According to PET-MAD-S 1.6 (machine-learned potential), RuTi₃CN₃ (R3m, #160) (remark: without LO-TO splitting) has a highest zone-center phonon frequency of 647 cm⁻¹.
According to LDA, Cd₄SSeTe₂ (R3m, #160) (remark: without LO-TO splitting) has a highest zone-center phonon frequency of 281 cm⁻¹.
At the rVV10 level, NbSe₂Cl₂ (C2/m, #12) (remark: without LO-TO splitting) shows a highest zone-center phonon frequency of 328 cm⁻¹.
At the PBEsol level, ordered GaAs₀.₇₅Sb₀.₂₅ (P3m1, #156) (remark: without LO-TO splitting) shows a highest zone-center phonon frequency of 259 cm⁻¹.